DFT results

When orthorhombic CsCuHfS3 (Pnma, orthorhombic) is calculated with DFT-r2SCAN, the net magnetization is 0.0 μB/atom.